| Crystal | System | Functional | Remark | Result |
|---|---|---|---|---|
| amorphous SiO2 with 4.1 OH/nm² | band of the bend of CH bonded to two C and Ru (mixed with the C-C stretch of CH bonded to two C and Ru; the 2nd highest in wavenumber of 3 such; 3 modes per cell) at the reacting site before the step O-H* + O-Ru(EtCp)* → (O)2Ru* + EtCpH (earlier: Ru(EtCp)(dmpd) binds at O-H and loses dmpd as Hdmpd; dmpd = 2,4-dimethylpentadienyl), 1.5 nm² cell | DFT (PBEsol) | not checked against measurements; one small patch, and a learned potential made the glass | infrared intensity per cell for polarization perpendicular to the surface 11 km/mol |
| hydroxylated α-Al2O3(0001), with 15.3 bridging OH per nm² | band of the bend of OH bonded to two Al (the lower in wavenumber of 2 such; 2 modes per cell) at the reacting site before the step O-H* + Ru(EtCp)2 → O-Ru(EtCp)* + EtCpH, 1.4 nm² cell | DFT (PBEsol) | not checked against measurements; less sure, as it couples to atoms that were held; rough, from few k-points | infrared band strength per cell, summed over the two in-plane axes 680 km/mol |
| amorphous InGaZnO4 with 6.9 OH/nm² | band of the Al-Cl stretch of Cl bonded to Al (one mode per cell) at the reacting site after the step O-AlCl2* + H2O → O-AlCl(OH)* + HCl (earlier: AlCl3 monomer binds at O-H and loses Cl as HCl), 1.2 nm² cell | r2SCAN+rVV10 | not checked against measurements; one small patch, and a learned potential made the glass; noisy force constants; the product may have lower forms | infrared intensity per cell for polarization perpendicular to the surface 15 km/mol |
| Si(110) with adsorbed H covering the rest of the surface | band of the Ge-H stretch of GeH bonded to Ge and two Si (one mode per cell) at the reacting site after the step AsH3(g) → AsH2* + H* (at two bonded surface atoms (bare Ge and bare Ge)), 1.3 nm² cell | DFT (PBEsol) | not checked against measurements; the product may have lower forms | infrared intensity per cell for polarization perpendicular to the surface 8.8 km/mol |
| NH2/NH-terminated β-Si3N4(0001) (6.0 NH2 nm⁻², 6.0 NH nm⁻²) | band of the skeletal bend at C bonded to three C and Hf (mixed with the skeletal bend at CH bonded to two C and Hf; the higher in wavenumber of 2 such; 3 modes per cell) at the reacting site after the step N-H* + Hf(MeCp)2Me(OMe) → N-Hf(MeCp)2(OMe)* + CH4, 1.5 nm² cell | rev-vdW-DF2 | not checked against measurements; the product may have lower forms | infrared intensity per cell for polarization perpendicular to the surface 2.3 km/mol |
| clean InAs(110) | band of the rock of CH3 bonded to N (the higher in wavenumber of 2 such; one mode per cell) at the reacting site after the step SiMe3(NMe2) → SiMe3* + NMe2*, 1.6 nm² cell | r2SCAN+rVV10 | not checked against measurements; the product may have lower forms | infrared intensity per cell for polarization perpendicular to the surface 0.0 km/mol |
| bare W(110) | band of the C-C stretch of CH3 bonded to C (mixed with the C-C stretch of C bonded to three C and Ru; the lower in wavenumber of 2 such; one mode per cell) at the reacting site after the step Ru(dmbd)(CO)3 → Ru(dmbd)(CO)2* + CO* (dmbd = 2,3-dimethylbutadiene), 1.1 nm² cell | DFT (PBEsol) | not checked against measurements; the product may have lower forms | infrared intensity per cell for polarization perpendicular to the surface 1.0 km/mol |
| GaN(10-10) fully covered with Ga–NH2 and N–H groups (one adsorbate per top-layer Ga or N) | band of the N-H stretch of weakly hydrogen-bonded NH bonded to three Ga (one mode per cell) at the reacting site after the step N-H* + HfCl4 → N-HfCl3* + HCl, 1.0 nm² cell | r2SCAN+rVV10 | not checked against measurements; the product may have lower forms | infrared intensity per cell for polarization perpendicular to the surface 30 km/mol |
| clean Ir(111) surface | band of the in-plane vibration of H bonded to three Ir (the 3rd highest in wavenumber of 3 such; one mode per cell) at the reacting site after the step SiH3* → SiH2* + H* (earlier: SiH4 dissociates at its bond to H), 1.0 nm² cell | rev-vdW-DF2 | not checked against measurements; one H had left the Si atom beforehand, which the equation doesn't show; the product may have lower forms | infrared intensity per cell for polarization perpendicular to the surface 0.0 km/mol |
| clean monoclinic HfO2(-111) surface | band of the Si-O stretch of O bonded to two Hf and Si (mixed with the skeletal bend at Si bonded to three C and O; one mode per cell) at the reacting site after the step SiMe3Cl → SiMe3* + Cl*, 1.3 nm² cell | DFT (PBEsol) | not checked against measurements; the product may have lower forms | infrared intensity per cell for polarization perpendicular to the surface 160 km/mol |
| hydroxylated (-111) surface of monoclinic ZrO2 with 4.5 bridging OH groups per nm² | band of the antisymmetric Hf-O stretch of O bonded to Hf and Zr (mixed with the Zr-O stretch of O bonded to Hf and Zr; antisymmetric Zr-O stretch of O bonded to Hf and three Zr; 2 modes per cell) at the reacting site after the step O-H* + O-HfCl3* → (O)2HfCl2* + HCl (earlier: HfCl4 binds at O-H and loses Cl as HCl), 1.3 nm² cell | DFT (PBEsol) | not checked against measurements; the product may have lower forms; less sure, as it couples to atoms that were held; rough, from few k-points | infrared band strength per cell, summed over the two in-plane axes 920 km/mol |
| (2×2)-O/Ru(0001), 0.25 ML in hcp hollow sites | band of the in-plane vibration of H bonded to three Ru (the lower in wavenumber of 2 such; one mode per cell) at the reacting site after the step Pt(MeCp)Me3 → C9H15Pt* + H* (Pt(MeCp)Me3 dissociates at a C-H bond of the ring's methyl), 1.0 nm² cell | r2SCAN+rVV10 | not checked against measurements; the product may have lower forms | infrared intensity per cell for polarization perpendicular to the surface 0.4 km/mol |
| clean Mo(110) surface | band of the C-H stretch of CH bonded to two C and two Mo (the higher in wavenumber of 2 such; one mode per cell) at the reacting site after the step aniline → NHPh* + H* (aniline dissociates at a bond to H), 1.1 nm² cell | rev-vdW-DF2 | not checked against measurements; the product may have lower forms | infrared intensity per cell for polarization perpendicular to the surface 0.3 km/mol |
| clean Cu(111) surface | band of the antisymmetric Cu-O stretch of O bonded to three Cu (2 modes per cell) at the reacting site after the step RuO4 → RuO3* + O*, 0.9 nm² cell | rev-vdW-DF2 | not checked against measurements; the product may have lower forms | infrared intensity per cell for polarization perpendicular to the surface 0.0 km/mol |
| bare AlN(10-10) | band of the antisymmetric deformation of CH3 bonded to N (mixed with the umbrella of CH3 bonded to N; 17 modes per cell) at the reacting site after the step Hf(NMe2)4 → Hf(NMe2)3* + NMe2*, 0.9 nm² cell | DFT (PBEsol) | not checked against measurements; the product may have lower forms | infrared intensity per cell for polarization perpendicular to the surface 26 km/mol |
| H-saturated Si0.5Ge0.5(100)-(2×1) with one H per dimerized surface atom | band of the antisymmetric Hf-N stretch of N bonded to two C and Hf (mixed with the rock of CH3 bonded to N; symmetric N-C stretch of CH3 bonded to N; 2 modes per cell) at the reacting site after the step Si-H* + Hf(NMe2)4 → Si-Hf(NMe2)3* + HNMe2, 1.2 nm² cell | DFT (PBEsol) | not checked against measurements; one random arrangement of the alloy; the product may have lower forms | infrared intensity per cell for polarization perpendicular to the surface 0.2 km/mol |